DFT results

## MnFe$_{2}$PdNi$_{2}$, (110) surface slab, film thickness ~7 Å, plane indexed on the ordered lattice, Co replacing the outermost Mn atoms
HSEsol results
electronic DOS in a window of about ±0.2 eV centered on the Fermi energy: 0.272 states/eV per atom
near-E$_{F}$ spin polarization: -30.30 %
largest local magnetic moment (spin contribution): 3.775 μB

## Y$_{3}$Ru$_{2}$Ni(101) slab [#123], film thickness 9.6 Å
DFT (LDA) results
calculated E$_{gap}$: 0.0 eV

## Ba3NbFe2O9 [P-3m1], neutral Ba vacancy (site 1 of 2), 30-atom cell
r2SCAN+rVV10 results
remark: doubtful: the average over energy may be far from the value at the Fermi level itself, and can even change the other way
electronic DOS in a window of about ±0.4 eV centered on the Fermi energy: 0.189 states/eV per atom
near-E$_{F}$ spin polarization: 15.52 %

## Cd$_{2}$ZnSSe$_{2}$ [#156], neutral Cd$_\text{Zn}$ defect (next to 1 S and 3 Se), relative to the pure elements, supercell of 36 atoms
DFT-PBEsol results
formation energy: 0.2 eV